Na7CuTa4Sb4O24 (P-4) / r²SCAN / strain at the best match to Si(001) that keeps its symmetry 0.2 % / smallest cell that fits Si(001) within 2% 59 Å² / strain at the best simple match to Si(001) that keeps its symmetry 0.2 % / strain at the best simple match to Si(001) 0.2 %
trigonal La2O3(0001) covered by Zr5Ge3(0001) / r²SCAN+rVV10 with HSE06 band edges (remark: this method failed a lab check: a barrier's change between two metals on one substrate) / electron barrier 1.54 eV / hole barrier 3.73 eV
CaF2(110) grown on GdTaO4(010), fit 2 / r²SCAN+rVV10 / work of separation 0.808 J/m² / shortest distance across 2.18 Å / interface dipole -1.43 eV
Rb2PtCl6(100) covered by In(001), fit 3 / r²SCAN+rVV10 with HSE06 band edges (remark: this method failed a lab check: a barrier's change between two metals on one substrate) / electron barrier 0.634 eV / hole barrier 2.38 eV
CaBr2(110) covered by NiAl(110) / r²SCAN+rVV10 with HSE06 band edges (remark: this method failed a lab check: a barrier's change between two metals on one substrate) / electron barrier 2.23 eV / hole barrier 3.66 eV
CaGa4O7(100) covered by Ti(10-10) / r²SCAN+rVV10 with HSE06 band edges (remark: this method failed a lab check: a barrier's change between two metals on one substrate) / electron barrier 0.119 eV / hole barrier 4.37 eV
V5CuB6 (Amm2) / r²SCAN / volume 8.9 Å³ per atom
Sc6Ga2C (Fm-3m) / r²SCAN / volume 19.4 Å³ per atom
F-43m CdSe(110) on F-43m AlSb(110) / r²SCAN+rVV10 with HSE06 band edges / valence offset (film less substrate) -1.11 eV / conduction offset (film less substrate) -1.28 eV
LiCl(100)/LaSF(001) interface / r²SCAN+rVV10 with HSE06 band edges / valence offset (film less substrate) -1.28 eV / conduction offset (film less substrate) 4.26 eV
Ta3Re2CoSi2B (P-62m) / r²SCAN (remark: the magnetic order is undecided) / largest atomic moment 1.50 μB / magnetisation 0.00 T / size of the spin polarisation at Fermi level 0.00 % / lead of parallel spins over the best other order -3 meV per magnetic atom
CrB-type ScSi, partner: GaN(10-10), face: (1 1 1) / r²SCAN+rVV10 with HSE06's edges / Schottky barrier for electrons against GaN(10−10) by r2SCAN+rVV10 with HSE06's edges 1.03 eV / Schottky barrier for holes against GaN(10−10) by r2SCAN+rVV10 with HSE06's edges 2.22 eV